Within DFT-HSE06, a neutral vacancy on the Au sublattice (V$_\text{Au}$) in rhombohedral Au$_{2}$GeSb (No. 166) (28-atom supercell, elemental reference states) (remark: doubtful: it includes the strain energy of another functional's geometry) is found to have an E$_{f}$ of 0.0 eV.
monoclinic TiV$_{2}$Nb$_{2}$Cr$_{2}$ (No. 12) was studied in MACE-MPA-0 (machine-learned potential), where its Voigt–Reuss–Hill shear modulus equals 39.53 GPa, its modulus of elasticity (Hill average) equals 109.9 GPa, its highest zone-center phonon frequency of the computed cell equals 236.0 cm⁻¹, its excess enthalpy over a mechanical mixture of C2/m Ti$_{3}$Nb$_{2}$Cr$_{2}$ and C2/m V$_{3}$Nb$_{2}$Cr$_{2}$ equals -12.80 meV per atom, its ν (Hill average) equals 0.390 and its longitudinal acoustic velocity (polycrystalline average) equals 5.559 km s⁻¹.
Within PET-OMAD-S (machine-learned potential), monoclinic Nb$_{4}$W$_{3}$Mo$_{4}$ (No. 12) is found to have a softest optical mode frequency at q = 0 (negative if unstable) of 58.03 cm⁻¹.
Within optB86b-vdW, monoclinic NiRu$_{2}$Cu$_{2}$Al$_{5}$ (No. 8) is found to have a calculated band gap of 0.0 eV.